rev-vdW-DF2 gives PbMoSe3Te (Pm) a density of states N(E) averaged over approximately E_F ± 0.2 eV of 0.670 states/eV per atom.